Calculated properties

compound	symmetry	theory	result
tetragonal Zn4O3S	I-42m, tetragonal	DFT (r2SCAN)	average vibrational frequency of the zinc atoms 173 cm⁻¹; average vibrational frequency of the oxygen atoms 429 cm⁻¹; average vibrational frequency of the sulfur atoms 303 cm⁻¹
LiLuW2O8	P2/c	DFT (r2SCAN)	average vibrational frequency of the lithium atoms 294 cm⁻¹; average vibrational frequency of the lutetium atoms 123 cm⁻¹; average vibrational frequency of the tungsten atoms 197 cm⁻¹; average vibrational frequency of the oxygen atoms 474 cm⁻¹
monoclinic Mg2Ni3O8	C2/m, monoclinic	r²SCAN+U	average vibrational frequency of the magnesium atoms 299 cm⁻¹; average vibrational frequency of the nickel atoms 378 cm⁻¹; average vibrational frequency of the oxygen atoms 503 cm⁻¹
rhombohedral Y2CSe	R-3m, rhombohedral	DFT (r2SCAN)	average vibrational frequency of the yttrium atoms 159 cm⁻¹; average vibrational frequency of the carbon atoms 379 cm⁻¹; average vibrational frequency of the selenium atoms 152 cm⁻¹
tetragonal La2MnCuAs2O2	P-4m2, tetragonal	DFT (r2SCAN)	average vibrational frequency of the lanthanum atoms 129 cm⁻¹; average vibrational frequency of the manganese atoms 179 cm⁻¹; average vibrational frequency of the copper atoms 119 cm⁻¹; average vibrational frequency of the arsenic atoms 145 cm⁻¹; average vibrational frequency of the oxygen atoms 362 cm⁻¹
elpasolite Cs2NaInCl6	-	r²SCAN+rVV10	average vibrational frequency of the cesium atoms 52 cm⁻¹; average vibrational frequency of the sodium atoms 171 cm⁻¹; average vibrational frequency of the indium atoms 137 cm⁻¹; average vibrational frequency of the chlorine atoms 146 cm⁻¹
monoclinic NiMnS4	C2/m, monoclinic	r²SCAN+rVV10	average vibrational frequency of the nickel atoms 239 cm⁻¹; average vibrational frequency of the manganese atoms 225 cm⁻¹; average vibrational frequency of the sulfur atoms 259 cm⁻¹
CaRh6As4	P-6m2	DFT (r2SCAN)	average vibrational frequency of the calcium atoms 186 cm⁻¹; average vibrational frequency of the rhodium atoms 148 cm⁻¹; average vibrational frequency of the arsenic atoms 192 cm⁻¹
tetragonal RbInS2	I4/mcm, tetragonal	r²SCAN+rVV10	average vibrational frequency of the rubidium atoms 84 cm⁻¹; average vibrational frequency of the indium atoms 126 cm⁻¹; average vibrational frequency of the sulfur atoms 223 cm⁻¹
rhombohedral CdGaPS	R3m, rhombohedral	DFT (r2SCAN)	average vibrational frequency of the cadmium atoms 103 cm⁻¹; average vibrational frequency of the gallium atoms 172 cm⁻¹; average vibrational frequency of the phosphorus atoms 300 cm⁻¹; average vibrational frequency of the sulfur atoms 266 cm⁻¹
hexagonal TiO	P-62m, hexagonal	r²SCAN+U	average vibrational frequency of the titanium atoms 293 cm⁻¹; average vibrational frequency of the oxygen atoms 475 cm⁻¹
CoNi7Si8	P-1	DFT (r2SCAN)	average vibrational frequency of the cobalt atoms 239 cm⁻¹; average vibrational frequency of the nickel atoms 214 cm⁻¹; average vibrational frequency of the silicon atoms 317 cm⁻¹
monoclinic La2AlCrO6	C2/m, monoclinic	r²SCAN+U	average vibrational frequency of the lanthanum atoms 133 cm⁻¹; average vibrational frequency of the aluminum atoms 419 cm⁻¹; average vibrational frequency of the chromium atoms 338 cm⁻¹; average vibrational frequency of the oxygen atoms 421 cm⁻¹
cubic Ag6MnGeS8	F-43m, cubic	DFT (r2SCAN)	average vibrational frequency of the silver atoms 75 cm⁻¹; average vibrational frequency of the manganese atoms 229 cm⁻¹; average vibrational frequency of the germanium atoms 195 cm⁻¹; average vibrational frequency of the sulfur atoms 232 cm⁻¹
NiFeS4	P21/c	DFT (r2SCAN)	average vibrational frequency of the nickel atoms 185 cm⁻¹; average vibrational frequency of the iron atoms 264 cm⁻¹; average vibrational frequency of the sulfur atoms 315 cm⁻¹
orthorhombic Sr2CuRhO5	Cmc2_1, orthorhombic	DFT (r2SCAN)	average vibrational frequency of the strontium atoms 144 cm⁻¹; average vibrational frequency of the copper atoms 187 cm⁻¹; average vibrational frequency of the rhodium atoms 232 cm⁻¹; average vibrational frequency of the oxygen atoms 395 cm⁻¹
cubic RhZn	Pm-3m, cubic	DFT (r2SCAN)	average vibrational frequency of the rhodium atoms 151 cm⁻¹; average vibrational frequency of the zinc atoms 187 cm⁻¹
Ba2SrY2Cu2PtO10	C2/m	DFT (r2SCAN)	average vibrational frequency of the barium atoms 100 cm⁻¹; average vibrational frequency of the strontium atoms 134 cm⁻¹; average vibrational frequency of the yttrium atoms 197 cm⁻¹; average vibrational frequency of the copper atoms 215 cm⁻¹; average vibrational frequency of the platinum atoms 197 cm⁻¹; average vibrational frequency of the oxygen atoms 393 cm⁻¹
SrNiCoF6	P-31c	r²SCAN+U	average vibrational frequency of the strontium atoms 138 cm⁻¹; average vibrational frequency of the nickel atoms 236 cm⁻¹; average vibrational frequency of the cobalt atoms 220 cm⁻¹; average vibrational frequency of the fluorine atoms 279 cm⁻¹
triclinic AgRh(PO4)2	P-1, triclinic	DFT (r2SCAN)	average vibrational frequency of the silver atoms 127 cm⁻¹; average vibrational frequency of the rhodium atoms 270 cm⁻¹; average vibrational frequency of the phosphorus atoms 585 cm⁻¹; average vibrational frequency of the oxygen atoms 499 cm⁻¹
triclinic CaSi2O5	-	DFT (r2SCAN)	average vibrational frequency of the calcium atoms 225 cm⁻¹; average vibrational frequency of the silicon atoms 556 cm⁻¹; average vibrational frequency of the oxygen atoms 536 cm⁻¹
tetragonal ZnAu2O4	I4_1/amd, tetragonal	DFT (r2SCAN)	average vibrational frequency of the zinc atoms 183 cm⁻¹; average vibrational frequency of the gold atoms 155 cm⁻¹; average vibrational frequency of the oxygen atoms 463 cm⁻¹
monoclinic Cu2HgSiTe2Se2	C2, monoclinic	r²SCAN+rVV10	average vibrational frequency of the copper atoms 122 cm⁻¹; average vibrational frequency of the mercury atoms 60 cm⁻¹; average vibrational frequency of the silicon atoms 326 cm⁻¹; average vibrational frequency of the tellurium atoms 120 cm⁻¹; average vibrational frequency of the selenium atoms 155 cm⁻¹
MnCo2	P-3m1	DFT (r2SCAN)	average vibrational frequency of the manganese atoms 230 cm⁻¹; average vibrational frequency of the cobalt atoms 204 cm⁻¹
orthorhombic YRh3Si2	Imma, orthorhombic	DFT (r2SCAN)	average vibrational frequency of the yttrium atoms 123 cm⁻¹; average vibrational frequency of the rhodium atoms 170 cm⁻¹; average vibrational frequency of the silicon atoms 336 cm⁻¹
warwickite-type MgGaO(BO3)	-	DFT (r2SCAN)	average vibrational frequency of the magnesium atoms 336 cm⁻¹; average vibrational frequency of the gallium atoms 229 cm⁻¹; average vibrational frequency of the boron atoms 913 cm⁻¹; average vibrational frequency of the oxygen atoms 516 cm⁻¹
C10H8CdN6S2	Cmce	r²SCAN+rVV10	average vibrational frequency of the cadmium atoms 113 cm⁻¹; average vibrational frequency of the carbon atoms 834 cm⁻¹; average vibrational frequency of the nitrogen atoms 653 cm⁻¹; average vibrational frequency of the hydrogen atoms 1676 cm⁻¹; average vibrational frequency of the sulfur atoms 211 cm⁻¹
Ba2YF7	P21/c	DFT (r2SCAN)	average vibrational frequency of the barium atoms 107 cm⁻¹; average vibrational frequency of the yttrium atoms 203 cm⁻¹; average vibrational frequency of the fluorine atoms 247 cm⁻¹
Rb2CrO4	Pnma	DFT (r2SCAN)	average vibrational frequency of the rubidium atoms 80 cm⁻¹; average vibrational frequency of the chromium atoms 445 cm⁻¹; average vibrational frequency of the oxygen atoms 408 cm⁻¹
orthorhombic Ca2BN2Cl	Pnma, orthorhombic	DFT (r2SCAN)	average vibrational frequency of the calcium atoms 205 cm⁻¹; average vibrational frequency of the boron atoms 773 cm⁻¹; average vibrational frequency of the nitrogen atoms 525 cm⁻¹; average vibrational frequency of the chlorine atoms 157 cm⁻¹
NaVS2	R3m	DFT (r2SCAN)	centroid of the phonon DOS 209 cm⁻¹; T_D derived from the average phonon frequency 402 K; width of the widest forbidden frequency range between phonon bands 0 cm⁻¹; zero-point energy (ZPE) 39.0 meV/atom; specific heat c_v at 298 K 0.659 J g⁻¹ K⁻¹
monoclinic HfO2	-	DFT (r2SCAN)	average vibrational frequency of the hafnium atoms 170 cm⁻¹; average vibrational frequency of the oxygen atoms 468 cm⁻¹